Simulation summary

1. SrCaNF (R3m), (11-20) surface, 9.0 Å film: DFT-PBEsol E_vac − E_CBM 1.9 eV